Computed values

Q: What does PBEsol give for Pb3ZrHf2O9 in Cm, monoclinic?
A: The density is 9.374 g/cm³, the mean distance to the nearest neighbour is 2.106 Å, the lattice constant a is 10.26 Å, the lattice constant b is 5.844 Å, the lattice constant c is 7.170 Å and the β of the conventional cell is 90.56 °.

Q: What does PBE give for TiMg in P-6m2, hexagonal?
A: The density of states within about 0.2 eV of the Fermi level is 1.168 states/eV per atom, the mean Fermi velocity is 2.545 10⁵ m/s and the energy relative to the CuPt type structure is 23.65 meV/atom.

Q: What does MACE-MPA-0 (machine-learned potential) give for CuAl3 in I4/mmm, tetragonal?
A: The formation energy is 0.0 eV per atom.

Q: What does PBE+D3(BJ) give for NbPBr in P-6m2 (-0.5% biaxial strain in the (0001) plane)?
A: The lattice constant a is 3.344 Å, the lattice constant c is 24.23 Å, the density is 5.771 g/cm³, the mean distance to the nearest neighbour is 2.549 Å, the shortest distance from Nb to its first shell of neighbours is 2.440 Å and the longest distance from Nb to its first shell of neighbours is 2.684 Å.

Q: What does HSE06 give for ordered SnS0.5Se0.5 in P4/mmm, tetragonal (remark: doubtful: it includes the strain energy of another functional's geometry)?
A: The energy relative to the R-3m order is 9.387 meV/atom.

Task: estimate the WC result for ordered Ba0.5Ca0.5CuO2 in Amm2, orthorhombic (under an applied pressure of 4 GPa).
Answer: density of states within about 0.2 eV of the Fermi level 0.183 states/eV per atom

Q: What does r2SCAN give for GeSi2 in P3m1, trigonal (in the SnSi2 lattice)?
A: The bulk modulus is 37 GPa.

Task: estimate the r²SCAN+D3(BJ) result for Pt4Se7Te in Cm (-0.8% biaxial strain in the (001) plane).
Answer: volume 21 Å³ per atom